δ-Al3Ni2 (P-3m1, trigonal) was studied in r2SCAN, where its atomic volume equals 13.5 Å³/atom.
Within PET-OMat-S (machine-learned potential), Pt2NiCu9 (Cmmm, orthorhombic) is found to have an atomic volume of 12.4 Å³/atom.
Within PBEsol, Sn5Ge6C (Pm, monoclinic) is found to have an atomic volume of 25.1 Å³/atom.
K2Li2HfTe4 (C2/m) was studied in HSE06, where its atomic volume equals 30.1 Å³/atom.
Within PBEsol, TiTa2NiAl8 (Fmmm, orthorhombic) (ordered Fmmm structure with 100% unlike-atom pairs) is found to have an atomic volume of 15.2 Å³/atom.
Within rev-vdW-DF2, HfTiS3Se (Cm, monoclinic) is found to have an atomic volume of 21.2 Å³/atom.
CaLa2Zn6 (P6/mmm, hexagonal) (uniaxial strain ε = +1.5% along [0001]) was studied in PBEsol, where its atomic volume equals 21.6 Å³/atom.
Within r2SCAN+SOC, CsLi2I3 (P-4m2, tetragonal) is found to have an atomic volume of 38.2 Å³/atom.